Within r2SCAN+U, CdNiTcO4 (Imma, no. 74) is found to have a largest atom-resolved magnetic moment of 1.74 Bohr magnetons, a saturation magnetization of 0.14 T and a lowest energy among non-FM spin configurations, referenced to FM of -48 meV per magnetic atom. Within r2SCAN+U, Ag6V2F9 (P1, no. 1) is found to have a largest atom-resolved magnetic moment of 1.52 Bohr magnetons, a saturation magnetization of 0.19 T, an abs(P(E_F)) of 55 % and a lowest energy among non-FM spin configurations, referenced to FM of 4 meV per magnetic atom. Within r²SCAN, GdZnSn (P3m1, no. 156) is found to have a largest atom-resolved magnetic moment of 7.19 Bohr magnetons, a saturation magnetization of 1.20 T, an abs(P(E_F)) of 2 % and a lowest energy among non-FM spin configurations, referenced to FM of 3 meV per magnetic atom. Within GGA-PBE, EuMg (Pm-3m) is found to have a largest atom-resolved magnetic moment of 6.93 Bohr magnetons, a saturation magnetization of 0.00 T, an abs(P(E_F)) of 0.0 % and a lowest energy among non-FM spin configurations, referenced to FM of -34 meV per magnetic atom. Within r2SCAN+rVV10, VNiSb2 (P-3m1, no. 164) is found to have a largest atom-resolved magnetic moment of 2.19 Bohr magnetons, a saturation magnetization of 0.00 T, an abs(P(E_F)) of 0.0 % and a lowest energy among non-FM spin configurations, referenced to FM of -65.9 meV per magnetic atom. RuReO4 (I41md) was studied in r²SCAN (remark: the magnetic order is undecided), where its largest atom-resolved magnetic moment equals 0.24 Bohr magnetons, its saturation magnetization equals 0.14 T, its abs(P(E_F)) equals 43 % and its lowest energy among non-FM spin configurations, referenced to FM equals 0.0 meV per magnetic atom. EuMgGa (Pnma) was studied in r²SCAN, where its largest atom-resolved magnetic moment equals 6.86 Bohr magnetons, its saturation magnetization equals 0.00 T, its abs(P(E_F)) equals 0.0 % and its lowest energy among non-FM spin configurations, referenced to FM equals -17 meV per magnetic atom. NaTi6Cl16 (P-3m1, no. 164) was studied in r2SCAN+rVV10 (remark: the magnetic order is undecided), where its largest atom-resolved magnetic moment equals 1.05 Bohr magnetons, its saturation magnetization equals 0.07 T, its abs(P(E_F)) equals 100 % and its lowest energy among non-FM spin configurations, referenced to FM equals -32 meV per magnetic atom. CuCoF6 (P321, no. 150) was studied in r²SCAN, where its largest atom-resolved magnetic moment equals 1.11 Bohr magnetons, its saturation magnetization equals 0.00 T and its lowest energy among non-FM spin configurations, referenced to FM equals -89 meV per magnetic atom. Within r2SCAN+rVV10, Y2MnS4 (Cmc2_1, no. 36) is found to have a largest atom-resolved magnetic moment of 4.32 Bohr magnetons, a saturation magnetization of 0.00 T and a lowest energy among non-FM spin configurations, referenced to FM of -12 meV per magnetic atom. K2Ag2IrO4 (C2/m, no. 12) was studied in r²SCAN, where its largest atom-resolved magnetic moment equals 1.12 Bohr magnetons, its saturation magnetization equals 0.00 T and its lowest energy among non-FM spin configurations, referenced to FM equals -48 meV per magnetic atom. CsFeGeO4 (C2, no. 5) was studied in r2SCAN+U, where its largest atom-resolved magnetic moment equals 3.74 Bohr magnetons, its saturation magnetization equals 0.00 T and its lowest energy among non-FM spin configurations, referenced to FM equals -120.9 meV per magnetic atom.